Ag1 Pt4 Sr1 (F-43m, #216) / r²SCAN / λ: 0.377 / electron mean free path at 300 K: 6.798 nm
Pb3 S4 Sn1 (P4/mmm, #123) / PBEsol / ΔEf: -0.54 eV atom⁻¹
Cu2 Pd1 Ti1 (Pmmn, #59) / vdW-DF-C09 / electronic density of states near the Fermi level (within about 0.2 eV): 0.626 states/eV per atom
Mn1 O2 Sr2 Te2 Zn1 (Cm, #8) / r²SCAN / electron effective mass: 1.25 m_e